{"compound": "BaCuFeF7", "space_group": "Cc", "method": "r2SCAN+U", "convex hull distance ΔE_hull [meV/atom]": 11, "D_calc [g cm⁻³]": 4.91}
{"compound": "Mo₂O₇Sm₂", "space_group": "I4₁/a", "method": "r2SCAN+U", "remark": "4f levels left out", "convex hull distance ΔE_hull [meV/atom]": 0.0, "D_calc [g cm⁻³]": 7.08, "total magnetization excluding 4f moments [μB per formula unit]": 4}
{"compound": "ordered Mg₀.₅Hg₀.₅Se", "space_group": "P3m1", "method": "r2SCAN+rVV10", "convex hull distance ΔE_hull [meV/atom]": 38, "E_coh per atom [eV/atom]": 2.82, "D_calc [g cm⁻³]": 5.78, "ΔHf (incl. SOC) [eV/atom]": -0.832}
{"compound": "Al₂As₂BaO₇", "space_group": "R32", "method": "r2SCAN", "convex hull distance ΔE_hull [meV/atom]": 0.0, "E_coh per atom [eV/atom]": 5.45, "D_calc [g cm⁻³]": 3.83}